Q: What does HSE06 on r²SCAN geometries give for a Ga atom (bonded to 4 O; 3.56 Å from the defect) at interstitial H (charge -1; as a hydroxyl; nearest metals Zn at 2.4 Å, Zn at 2.5 Å, In at 2.7 Å, In at 2.8 Å and Ga at 3.2 Å) in amorphous phase of InGaZnO₄ (270 K/ps quench) (remark: such values missed their lab check; a learned potential made the glass; metals trap two of the electrons, and in HSE06 such forms are almost never as stable as charge +1)?
A: The ⁷¹Ga quadrupole coupling C_Q (eQV_zz/h) is -20.5 MHz.

Task: estimate the r²SCAN+rVV10 result for a Hf atom (in C10H11HfO; bonded to O and 10 C, and to O of the surface) of the adsorbed product of the step O-Hf(C5H5)2Cl* + H2O → O-Hf(C5H5)2(OH)* + HCl (earlier: HfCp2Cl2 binds at O-H and loses Cl as HCl) on α-cristobalite SiO₂(101) slab with single (Q3) silanols at a coverage of 4.9 nm⁻² (surface coverage 0.61 nm⁻²) (remark: the product may have lower forms).
Answer: bond distance R(Hf–O) 2.00 Å, Hf-C bond length (min) 2.51 Å, longest Hf–C bond length 2.54 Å, interatomic distance of the Hf-O bond (adsorbate to substrate) 1.97 Å and height above the topmost non-hydrogen atom of the adsorbate-free surface 1.7 Å